crystal  symmetry  case  measured  functional  incompressibility [GPa]
SnSi3  P-4m2  on the lattice of GeSi3  -  PBEsol  116
tetragonal TaCuAl2  I4/mmm  -  -  PET-OMat-S (machine-learned potential)  126
diamond-cubic Ge  Fd-3m  -  bulk modulus 75 GPa (4-coordinated)  r2SCAN  71
monoclinic Pb3CGe2  Cm  -  -  PET-MAD-S 1.6 (machine-learned potential)  51
cubic GaCoO3  Pm-3m  -  -  SevenNet-l3i5 (machine-learned potential)  198
beta-NaBH4  P42/nmc  -  bulk modulus 22.2 GPa (tetragonal)  PBEsol  24
tetragonal ordered SnSe0.5Te0.5  P4/mmm  under 1.5 GPa  -  PBEsol  57
B2 ScCu  -  -  -  r2SCAN  96
tetragonal Ba2BiNbO6  P4/mmm  -  -  MACE-MPA-0 (machine-learned potential)  106
monoclinic ordered In0.75Ga0.125Al0.125N  Pm  -  -  GFN1-xTB (tight binding)  81
trigonal WSiC2  P3m1  -  -  PET-OMat-S (machine-learned potential)  218
GeSi3  P-4m2  -  -  PBE  82
NbNO5  P4/nmm  -  -  PBEsol  154
WP  I41md  -  -  LDA  268
monoclinic LiBiCl4  C2/m  -  -  PET-MAD-S 1.6+D3(BJ) (machine-learned potential)  17
TiTa2N3  I4/mmm  -  -  PBEsol  334